Compound  Case  Theory  Remark  Result
clean molybdenum (110) surface  reaction [C5H13O2Si]* + Mo(CO)6 → [C5H13O2Si]Mo(CO)5* + CO at a full inhibitor layer of trimethoxy(propyl)silane (bound by Si(nPr)(OMe)3 → SiC5H13O2* + CH2O* + ½ H2; 2.0 per nm²), 1.54 nm² periodic slab model  rev-vdW-DF2//r2SCAN+rVV10  not checked against measurements; the top may be a constrained point on the way into the layer  E_TS relative to the separated reactants 0.53 eV
amorphous SiO2 with 4.1 OH per nm²  reaction O-H* + Hf(NMe2)4 → O-Hf(NMe2)3* + HNMe2 (Hf(NMe2)4 = tetrakis(dimethylamido)hafnium) at a full inhibitor layer of methanesulfonic acid (bound by MeSO3H + OH* → CH3SO3* + H2O; 3.4 per nm²), less one molecule per cell,, 1.45 nm² cell  HSE06-D3(BJ)//r2SCAN+rVV10  not checked against measurements; an unconfirmed saddle; one patch of a glass that a learned potential made; the slab has a lower form  E_TS relative to the separated reactants -0.76 eV; activation barrier relative to the adsorbed state 0.07 eV